When the reaction Ge-Se + CH3OH → Ge-OCH3 + H-Se of one molecule with one Ge-Se bond in GeSe glass (at a typical bond of length 2.4 Å, where the Ge under attack has 2 Se and 2 Ge neighbors and the departing Se has 2 Ge, at 96° to the bond) is calculated with rev-vdW-DF2 on r2SCAN+rVV10 geometries (remark: the same calculation in r2SCAN+rVV10 missed its lab check on reaction energies; a learned potential made the glass; the search may have missed a lower form), the reaction energy (from the free gas and the empty glass, negative if favourable) is 1.21 eV.

We ran optB88-vdW//rev-vdW-DF2 on the reaction Hf(N(CH3)2)(NH3)(Cp)* → Hf(HN(CH3)2)(NH2)(Cp)* on Hf/N-terminated HfN(100) (remark: this method puts whole depositions too far uphill) and found that its reaction energy (each species adsorbed separately) is -0.18 eV.